| Compound | Method | Log10 of the forward rate constant in s⁻¹ (200 °C, per site at unit coverages) | Log10 of the forward rate constant in s⁻¹ (300 °C, per site at unit coverages) | Log10 of the forward rate constant in s⁻¹ (400 °C, per site at unit coverages) | Log10 of the backward rate constant in s⁻¹ (300 °C, per site at unit coverages) |
|---|---|---|---|---|---|
| surface reaction CCHO(ads) + O(ads) → CCO(ads) + OH(ads) on Ru(10-11) | harmonic transition-state theory on RPBE//rev-vdW-DF2 | 1.0 | 3.4 | 5.0 | 1.9 |